Computed values

formula & case & method & remark & piezoelectric constant d33 [pm/V] & piezoelectric constant d31 [pm/V] & piezoelectric constant d32 [pm/V] & piezoelectric constant d15 [pm/V] & piezoelectric constant d24 [pm/V] & piezoelectric constant d33,f of a clamped film (along c) [pm/V] \\
\hline
polar orthorhombic (Pca21) Hf0.75Zr0.25O2 with Al on 6.25% of the cation sites and compensating vacancies on 1.56% of the O sites & stress-free, one quasi-random Hf23Zr7Al2O63 cell, single domain, axis 1 the long one and 3 along the polarization as counted from fluorite & PBEsol & not checked against measurements & -2.3 & -5.5 & -2.0 & -8.5 & 13.3 & -4.31 \\